DFT results

formula & symmetry & case & method & remark & result \\
\hline
monoclinic Sr$_2$Pd$_2$Bi$_3$ (100) & #12 & slab thickness = 15.9 Å & PBEsol & - & work function 3.14 eV \\
orthorhombic WAg (100) & #67 & slab thickness = 4.7 Å & r2SCAN & - & density of states within about 0.2 eV of the Fermi level 0.633 states/eV per atom \\
tetragonal Hf$_6$FeNi (100) & #139 & slab thickness = 4.5 Å & r2SCAN & - & mean distance to the nearest neighbour 2.586 Å; distance between the film's outermost nuclei 2.217 Å; shortest distance between two atoms 2.434 Å \\
monoclinic Ti$_5$CuSb$_2$ & #15 & neutral vacant Ti site ($\mathrm{Va_{Ti}}$) (15-fold site), 32-atom supercell & PBEsol & - & density of states within about 0.4 eV of the Fermi level 1.177 states/eV per atom \\
trigonal In$_3$PSb$_2$ & #156 & neutral In-on-P antisite ($\mathrm{In_{P}}$) (site 1 of 2), 36 atoms per supercell, pure elements as reference & PET-OMAD-S (machine-learned potential) & - & formation energy 1.47 eV \\
Mo3VS5Se3 & P3m1 & neutral V-on-Mo antisite (site 2 of 3), 36-atom cell & LDA & - & density of states within about 0.4 eV of the Fermi level 0.275 states/eV per atom; spin polarisation near the Fermi level -5.11 %; net spin moment of the cell 1.998 μB; largest spin moment on one atom 0.757 μB \\
ScIrGa2 & Cmcm & - & PBEsol & - & formation energy -0.74 eV per atom \\
monoclinic Nb$_5$W$_2$Mo$_5$ & #12 & neutral vacant Nb site ($\mathrm{Va_{Nb}}$) (next to 6 Mo, 6 Nb and 2 W), 36-atom supercell & HSE06 & - & density of states within about 0.4 eV of the Fermi level 0.552 states/eV per atom \\
rhombohedral KYTe$_2$ & #166 & Sb-for-Te substitution ($\mathrm{Sb_{Te}}$), substituted fraction x = 1/14 & SevenNet-0+D3(BJ) (machine-learned potential) & - & substitution energy 1.53 eV \\
monoclinic ordered AgAlS$_{0.5}$Se$_{1.5}$ & #5 & - & evGW0@r2SCAN & - & theoretical smallest direct gap 2.775 eV \\
orthorhombic Sr$_2$CaPd$_4$In$_3$ & #21 & Y-for-Sr substitution ($\mathrm{Y_{Sr}}$), substituted fraction x = 1/6 & HISS & - & density of states within about 0.4 eV of the Fermi level 0.439 states/eV per atom \\
rhombohedral CoCu$_5$Sn$_6$ & #148 & - & BEEF-vdW & doubtful: it includes the strain energy of another functional's geometry & formation energy 0.03 eV per atom \\